{"formula": "a-SiO2 with an OH site density of 4.1 sites/nm²", "case": "pinacolborane adsorbed, 1.45 nm² supercell", "xc": "r2SCAN+rVV10", "remark": "one patch of a glass that a learned potential made; the slab has a lower form", "d_min(O_molecule–H_surface) [angstrom]": 1.84, "net QTAIM (Bader) charge of the adsorbed species [e]": 0.05}
{"formula": "a-Al2O3 with an OH site density of 7.2 sites/nm²", "case": "MoO2Cl2 adsorbed on a full inhibitor layer of trichloro(propyl)silane (bound by Si(nPr)Cl3 + H* → SiC3H7Cl2* + HCl; 2.7 per nm²), 1.11 nm² supercell", "xc": "r2SCAN+rVV10", "remark": "one patch of a glass that a learned potential made; the slab has a lower form", "d_min(O_molecule–H_surface) [angstrom]": 1.90, "z(Mo, precursor) − z(top heavy atom, undisturbed layer) [angstrom]": -2.2, "net QTAIM (Bader) charge of the adsorbed species [e]": -0.02}
{"formula": "O-covered TiN(111) (1 ML O in the sites the next N layer would occupy), 1/3 of the O carrying H", "case": "MoO2Br2 adsorbed, 0.93 nm² supercell", "xc": "r2SCAN+rVV10", "remark": "crowded by its periodic images; the adsorbed molecule is an ion", "d_min(O_molecule–H_surface) [angstrom]": 1.52, "Δd_max(Mo–Br)/d_0 upon adsorption [%]": 3, "net QTAIM (Bader) charge of the adsorbed species [e]": -0.54}
{"formula": "amorphous Si3N4, surface groups: 4.3 NH2/nm² + 4.3 NH/nm²", "case": "MoO2Cl2 adsorbed on a full inhibitor layer of 1,2,4-triazole (bound by triazole + NH2* → C2H2N3* + NH3; 3.4 per nm²), 1.16 nm² supercell", "xc": "r2SCAN+rVV10", "remark": "one patch of a glass that a learned potential made; the slab has a lower form", "d_min(O_molecule–H_surface) [angstrom]": 2.24, "shortest distance from the molecule's Mo to an inhibitor's N [angstrom]": 2.29, "z(Mo, precursor) − z(top heavy atom, undisturbed layer) [angstrom]": -0.2, "net QTAIM (Bader) charge of the adsorbed species [e]": -0.14}
{"formula": "AlN(0001) fully covered by NH2 and NH3 in a 3:1 ratio, one per top Al site", "case": "butanal adsorbed, 1.00 nm² supercell", "xc": "r2SCAN+rVV10", "remark": "a lower, reacted state exists; the polar slab has an unscreened field", "d_min(O_molecule–H_surface) [angstrom]": 2.34, "net QTAIM (Bader) charge of the adsorbed species [e]": -0.02}
{"formula": "amorphous WO3 with 4.1 OH per nm² (a model of tungsten's native oxide)", "case": "tris(acetylacetonato)ruthenium adsorbed, 1.46 nm² cell", "xc": "r2SCAN+rVV10", "remark": "one patch of a glass that a learned potential made", "d_min(O_molecule–H_surface) [angstrom]": 1.54, "net QTAIM (Bader) charge of the adsorbed species [e]": 0.11}
{"formula": "OH/4H-SiC(0001) (one OH on every first-layer Si)", "case": "MoO2Cl2 adsorbed, 0.98 nm² supercell", "xc": "r2SCAN+rVV10", "remark": "on the hexagonally stacked one of this polytype's two terraces", "d_min(O_molecule–H_surface) [angstrom]": 2.08, "net QTAIM (Bader) charge of the adsorbed species [e]": 0.00}
{"formula": "amorphous HfO2 with 6.7 OH per nm²", "case": "tricarbonyl(1,3-cyclohexadiene)ruthenium adsorbed, 1.19 nm² cell", "xc": "r2SCAN+rVV10", "remark": "one patch of a glass that a learned potential made", "d_min(O_molecule–H_surface) [angstrom]": 2.17, "net QTAIM (Bader) charge of the adsorbed species [e]": -0.03}